Calculated properties

| formula | space group | case | theory | remark | result | expt. |
|---|---|---|---|---|---|---|
| (001)-oriented pyrite CuS$_2$ surface | - | slab thickness = 8.6 Å | DFT (LDA) | - | electronic DOS in a window of about ±0.2 eV centered on the Fermi energy 0.574 states/eV per atom | - |
| PtNiGeSi | Pmm2 | (110) surface, 4.7 Å film | DFT-PBE | - | electron work function 4.81 eV | - |
| 8H-ZnS | P6$_3$mc | Te substituting for S (site 3 of 4), substituted fraction x = 1/24 | DFT-PBE | - | calculated widest band gap in the vicinity of the Fermi level 1.636 eV; calculated HOMO-LUMO energy gap ΔE$_{HL}$ 1.636 eV | undoped ZnS (8H, P63mc): band gap = 3.83 eV |
| tetragonal LaOBiS$_2$ | - | 2D form, 2-layer | r2SCAN+D3(BJ) | - | VBM depth below vacuum 5.29 eV | - |
| InGa2Sb3 | Cm | (010) surface, 20.2 Å film | DFT-PBE | - | electron affinity (EA) 4.21 eV | - |
| Ruddlesden-Popper Ba2SnO4 | I4/mmm | (001) surface, 13.2 Å film | PW91 | - | calculated band gap 2.55 eV | - |
| (010)-oriented monoclinic GeSi$_2$N$_4$ surface | P2$_1$/m | slab thickness = 5.9 Å | DFT-r2SCAN | - | calculated band gap 2.05 eV | - |
| GeZrO4 | Cmmm | (100) surface, 6.5 Å film | DFT-PBEsol | - | surface energy σ 0.71 J/m^2 | - |
| B20 RuGe | P213 | (001) surface, 9.7 Å film | DFT-PBE | - | electron work function 4.56 eV | - |
| (11-20)-oriented rhombohedral Ti$_2$CN surface | R-3m | slab thickness = 6.0 Å | DFT-PBEsol | doubtful: it includes the strain energy of another functional's geometry | surface energy σ 3.67 J/m^2 | - |
| monoclinic ordered In$_{0.5}$Al$_{0.5}$N | Cm | neutral In vacancy (site 1 of 3), supercell size: 36 atoms, reference: pure elements | MACE-MPA-0 (machine-learned potential) | - | defect formation energy 4.82 eV | - |
| (100)-oriented tetragonal ordered Mg$_{0.5}$Zn$_{0.5}$F$_2$ surface | P-42$_1$m | slab thickness = 9.5 Å | DFT-PBE | - | VBM depth below vacuum 8.95 eV | - |
| (100)-oriented tetragonal GaBP$_2$ surface | P-4m2 | slab thickness = 15.8 Å | r2SCAN+rVV10 | - | calculated band gap 0.30 eV | - |
| (010)-oriented orthorhombic CrZn$_2$Te$_3$ surface | Imm2 | slab thickness = 19.8 Å | DFT-PBE | - | electron work function 4.84 eV | - |
| rock-salt RbCl | Fm-3m | neutral Cl interstitial, 32-atom cell | DFT-PBEsol | doubtful | M$_{tot}$ per cell 1 μ_B | - |
| tetragonal La$_2$Ni$_2$In | P4/mbm | - | DFT-r2SCAN | - | electronic DOS in a window of about ±0.4 eV centered on the Fermi energy 0.707 states/eV per atom | - |
| monoclinic WMoS$_2$Se$_2$ | Cm | 2D form, 1L | SevenNet-l3i5+D3(BJ) (machine-learned potential) | - | energy of cleavage 0.55 J/m^2 | - |
| (100)-oriented monoclinic Ga$_2$O$_3$ surface | - | slab thickness = 18.2 Å | DFT-PBE | - | VBM depth below vacuum 7.02 eV | - |
| (010)-oriented orthorhombic AuCuSn$_8$ surface | C222 | slab thickness = 11.8 Å | PET-MAD-S 1.6 (machine-learned potential) | - | surface energy σ 0.36 J/m^2 | - |
| (11-20)-oriented rhombohedral HfZrRu$_2$Sb$_2$ surface | R3m | slab thickness = 8.8 Å | DFT-PBEsol | - | electron work function 4.05 eV | - |
| Fe2PtPd | Pmmm | (110) surface, 8.8 Å film | DFT-PBE | - | electronic DOS in a window of about ±0.2 eV centered on the Fermi energy 0.920 states/eV per atom; spin polarization around the Fermi energy -61.92 %; maximum local spin moment 3.086 μ_B | - |
| ScBiSb$_2$Te$_6$ | - | Pb substituting for Sb (site 1 of 2) in a sheet, substituted fraction x = 1/4 | r2SCAN+rVV10 | doubtful: the moment doesn't fit the electron count, so bands are partly filled on this k-mesh | M$_{tot}$ per cell 0.777 μ_B; maximum local spin moment 0.062 μ_B | - |
| (010)-oriented orthorhombic In$_2$AlP$_2$Sb surface | Imm2 | slab thickness = 10.6 Å | DFT-PBEsol | - | electron affinity (EA) 4.31 eV | - |
| rhombohedral CaCo$_4$O$_8$ | R-3m | Cl substituting for O (site 2 of 2), substituted fraction x = 1/16 | DFT-PBE | - | lattice parameter a 5.683 Å; unit cell dimension c 16.39 Å; average distance from the dopant site to its 3 nearest neighbors 2.357 Å; atomic volume change ΔΩ/Ω$_0$ 1.102 % | - |